Computed values

Ir2CaO6 in Pnma, no. 62; r2SCAN meta-GGA; average net Bader charge per Ca atom: 1.63 e; average net Bader charge per Ir atom: 2.06 e; average net Bader charge per O atom: -0.96 e
CsB9H14 in P-1, no. 2; r²SCAN shifted to the HSE06 gap; static index of refraction (electronic only): 1.75; electronic dielectric constant: 3.07; real refractive index (589 nm): 1.78; zero-frequency electronic birefringence Δn(0): 0.082; optical anisotropy Δn (589 nm): 0.100; ν_d: 32
Ca2MgSn3Te6 in C2/m; r²SCAN+rVV10; m_e*: 0.48 m₀
Zn4Ag5Ca2 in Fmmm, no. 69; r2SCAN meta-GGA; D(E_F): 0.40 per eV per atom
Ir2Rh2FeY2B4 in Fmmm, no. 69; r2SCAN meta-GGA; elastic stiffness constant C11: 434 GPa; elastic stiffness constant C12: 99.5 GPa; elastic stiffness constant C13: 111 GPa; elastic stiffness constant C22: 314 GPa; elastic stiffness constant C23: 148 GPa; elastic stiffness constant C33: 416 GPa
Bi2NiZr3Hf3 in P-62m, no. 189; r2SCAN meta-GGA; real relative permittivity (n² − k²) at 633 nm: 2.4; optical dielectric constant (imaginary part, 633 nm): 18
HgAg2GeO4 in Fmm2, no. 42; HSE06 + spin-orbit coupling; m_e* (lightest direction): 0.18 m₀; largest principal electron effective mass: 0.34 m₀; electron DOS effective mass: 0.27 m₀; electron effective density of states (Nc) at 300 K: 3.5e+18 cm⁻³; hole effective mass: 2.6 m₀; hole effective mass along the lightest direction: 1.9 m₀
Sc(HPO4)(H2PO4)·H2O in P21/c; r2SCAN meta-GGA; H–O nearest-neighbor distance: 0.97 Å; P–O nearest-neighbor distance: 1.50 Å; Sc–O nearest-neighbor distance: 1.99 Å